| Compound | Case | Functional | Remark | ¹⁷O QCC (C_Q) [MHz] | Asymmetry parameter η of the electric field gradient tensor |
|---|---|---|---|---|---|
| amorphous InGaZnO4 of low density (5.24 g/cm³) | O atom (bonded to 2 In and 1 Ga at 1.83 to 2.14 Å), defect-free, quenched sample 4 | DFT-r2SCAN | such values missed their lab check; a learned potential made the glass | 5.32 | 0.31 |